Computed values

| Formula | Space group | System | Functional | Result |
|---|---|---|---|---|
| AlCTi2 | #194 | Co diffusion by exchange with a vacancy, Al-site substitutional–vacancy pair, vacancy also on the Al site | r²SCAN | m_Co at the TS 1.54 Bohr magnetons; relaxation volume at the saddle point -0.4 Å^3; d_min(Co-Al) at the TS 2.51 Å; d_min(Co-Ti) at the TS 2.72 Å |
| tungsten carbide (WC) | #187 | Co_{W} | PBEsol on r2SCAN geometries | atomic magnetic moment of cobalt 0.0 Bohr magnetons |
| pentatitanium trisilicide (Ti5Si3) | #193 | Co_{Si} | optB86b-vdW on r2SCAN geometries | atomic magnetic moment of cobalt 0.0 Bohr magnetons |
| scandium trialuminide (Al3Sc) | #221 | Co_{Al} | optB86b-vdW on r2SCAN geometries | atomic magnetic moment of cobalt 0.0 Bohr magnetons |
| nickel monoaluminide (NiAl) | #221 | Co diffusion by exchange with a vacancy, Ni-site substitutional–vacancy pair, vacancy also on the Ni site | RPBE on r2SCAN geometries | local magnetic moment on Co in the most stable configuration 0.0 Bohr magnetons |
| Ru | P63/mmc | Co on Ru's site at the I2 stacking fault on (0001) | r²SCAN | magnetic moment of Co at the site nearest the fault plane 1.80 Bohr magnetons; magnetic moment of Co far from the fault 1.57 Bohr magnetons |